DFT results

With GGA-PBEsol, we obtain for CoNbZrSi2 (space group I-4m2) a density of states within about 0.2 eV of the Fermi energy of 0.732 states/eV per atom, an electron spin polarization in an energy window around E_F of -5.52 %, an isotropic shear modulus μ (Hill approximation) of 53.84 GPa, a Young's modulus E in the Hill approximation of 146.0 GPa, a stiffness matrix element C11 of 218.5 GPa and a stiffness matrix element C12 of 148.6 GPa.
Calculations on MgB2GeN4 (space group I-42m) with HSE06 hybrid DFT yield a density of 4.318 g/cm^3, a ⟨d_NN⟩ of 1.708 Å, a lattice constant a of 4.004 Å, a length of lattice vector c of 8.378 Å and a mean bond length between the B site and its 4 nearest neighbours of 1.646 Å.
Calculations on Pb3Si4C2Ge5 (space group R3m) with DFT-LDA yield an atomic volume of 21.6 Å³ per atom.
Calculations on In2Sc3LuF14 (space group Imm2) with HSE06+BSE (remark: doubtful) yield an electron–hole binding energy of the lowest direct excitonic state of 1.052 eV.